Calculated properties

VMoO₅ [Cm, No. 8] (temp. 300 K) was studied in r²SCAN+U, where its median group velocity v_g of the heat carriers in the most thermally resistive direction equals 2.0 km/s and its median relaxation time τ of the heat carriers in the most thermally resistive direction equals 12 ps. FePdPt₂O₆ [Cmmm, No. 65] (temp. 300 K) was studied in r²SCAN+U, where its median group velocity v_g of the heat carriers in the most thermally resistive direction equals 2.3 km/s and its median relaxation time τ of the heat carriers in the most thermally resistive direction equals 31 ps. Within r²SCAN+rVV10, Ba₂InAlSe₅ [Cmc2₁, No. 36] (temp. 300 K) is found to have a median group velocity v_g of the heat carriers in the most thermally resistive direction of 1.7 km/s and a median relaxation time τ of the heat carriers in the most thermally resistive direction of 20 ps. CaYCuTeS₂ [Cmcm, No. 63] (temp. 300 K) was studied in DFT (r2SCAN), where its median group velocity v_g of the heat carriers in the most thermally resistive direction equals 1.9 km/s and its median relaxation time τ of the heat carriers in the most thermally resistive direction equals 17 ps. Within r²SCAN+rVV10, Rh2Te2IBr [Cm] (at 600 K) is found to have a median group velocity v_g of the heat carriers in the most thermally resistive direction of 0.62 km/s and a median relaxation time τ of the heat carriers in the most thermally resistive direction of 14 ps. patronite VS₄ [C2/c, No. 15] (temp. 300 K) was studied in r²SCAN+rVV10, where its median group velocity v_g of the heat carriers in the most thermally resistive direction equals 1.3 km/s and its median relaxation time τ of the heat carriers in the most thermally resistive direction equals 14 ps. Mo2TeSe3 [P3m1] (at 600 K) was studied in r²SCAN+rVV10, where its median velocity of phonons carrying heat along the best-conducting direction equals 2.3 km/s and its median relaxation time τ of the heat carriers in the direction of maximum thermal conductivity equals 15 ps. Sc₄OsCl₄ [C2/c, No. 15] (temp. 600 K) was studied in DFT (r2SCAN), where its median velocity of phonons carrying heat along the best-conducting direction equals 2.3 km/s and its median relaxation time τ of the heat carriers in the direction of maximum thermal conductivity equals 3.0 ps. Within r²SCAN+rVV10, Ba₃In₂P₄ [Pnnm, No. 58] (temp. 300 K) is found to have a median group velocity v_g of the heat carriers in the most thermally resistive direction of 1.2 km/s and a median relaxation time τ of the heat carriers in the most thermally resistive direction of 23 ps. Within DFT (r2SCAN), Ag₂ZnF₈ [P2₁/c, No. 14] (temp. 300 K) is found to have a median group velocity v_g of the heat carriers in the most thermally resistive direction of 1.0 km/s and a median relaxation time τ of the heat carriers in the most thermally resistive direction of 5.8 ps. Within DFT (r2SCAN), Ta₂O₅ [Cmcm, No. 63] (temp. 300 K) is found to have a median velocity of phonons carrying heat along the best-conducting direction of 2.5 km/s and a median relaxation time τ of the heat carriers in the direction of maximum thermal conductivity of 10 ps. Within r²SCAN+U, MnSbO₄ [Cmmm, No. 65] (temp. 600 K) is found to have a median group velocity v_g of the heat carriers in the most thermally resistive direction of 2.2 km/s and a median relaxation time τ of the heat carriers in the most thermally resistive direction of 7.1 ps.